Simulation summary

| crystal | theory | remark | result |
|---|---|---|---|
| Ti(HI)NI$_{2}$ adsorbed on the N/Ti termination of TiN(100) | r²SCAN+rVV10//rev-vdW-DF2 | the same calculation in rev-vdW-DF2 missed its lab check; a bond is so stretched that an adsorbate may be little more than its pieces | formation energy referenced to solid Ti and gas-phase HI, NH$_{3}$ and H$_{2}$ -5.68 eV |
| TiF$_{2}$* + H* reaction yielding TiF* + HF* on the Si-terminated (021) face of TiSi$_{2}$ in the C49 structure (axis convention a < c < b) | harmonic transition-state theory on RPBE//rev-vdW-DF2 | the surface itself rearranges; the saddle is only one stage's, and another may be higher; DFT didn't follow the whole path | log10 of the forward rate coefficient in s⁻¹ per surface site at 200 °C, for unit coverages of the reactants -3.0; log10 of the forward rate coefficient in s⁻¹ per surface site at 300 °C, for unit coverages of the reactants -0.1; log10 of the forward rate coefficient in s⁻¹ per surface site at 400 °C, for unit coverages of the reactants 2.0 |